Computed values

When interstitial H in 2H-MoS2 (P63/mmc) (net spin 0 μB at charge +1 and 1 μB at charge 0) is calculated with r²SCAN (remark: one vibration describes it poorly; from an extrapolated curve; such values missed their lab check), the Huang Rhys factor (charge 0, from the geometry of charge +1) is 7.2.